DFT results

We ran DFT-PBEsol on MgBa₂AsSb (100) in Cmc2₁ (9.5-Å-thick slab) and found that its surface energy is 0.7 J/m2.
When WTaS₃Se in P1 is calculated with DFT (LDA), the density of states within about 0.4 eV of the Fermi level is 0.470 states/eV per atom.
We ran DFT-PBEsol on Pt₈Co (100) in I4/mmm (4.1-Å-thick slab) (remark: doubtful) and found that its spin polarisation near the Fermi level is -44.82 %.
We ran BEEF-vdW on Sn₂BaTe₃ (110) in Pmc2₁ (12.3-Å-thick slab) (remark: doubtful: it includes the strain energy of another functional's geometry) and found that its surface energy is 0.4 J/m2.
When neutral V_Sn (site 1 of 2) in Sn₂CaSrTe₄ in P2/m (supercell size: 32 atoms, reference: pure elements) is calculated with DFT-PBEsol, the defect formation energy is 1.7 eV.
We ran DFT-r2SCAN on P_O (next to 2 Ni) in Ni₂Y₂O₇ in Fd3̄m (1 out of 28) and found that its net spin moment of the cell is 5 μB and its largest spin moment on one atom is 0.890 μB.
When BiCdCsBr₆ (112̄0) in P312 (3.6-Å-thick slab) is calculated with PET-OMAD-S (machine-learned potential), the surface energy is 0.1 J/m2.
We ran r²SCAN+SOC on the (010) surface of TaNbW6 in Imm2 (6.7 Å film) (remark: doubtful: it includes the strain energy of another functional's geometry) and found that its surface energy is 3.5 J/m2.
We ran DFT-PBEsol on Li₄Si₂Se₃S₃ in P1 and found that its energy of formation is -1.0 eV/atom.
We ran optB88-vdW on Bi_Te in Cu₂AgSbTe₄ in I4̄2m (1 out of 20) and found that its density of states within about 0.4 eV of the Fermi level is 0.383 states/eV per atom.
We ran MS-B86bl on ScPdAg in Cmcm (remark: doubtful: it includes the strain energy of another functional's geometry) and found that its energy of formation is -0.6 eV/atom.
We ran DFT-r2SCAN on Ta_Zr in AlZrSc in I4mm (1 out of 9) and found that its density of states within about 0.4 eV of the Fermi level is 0.780 states/eV per atom.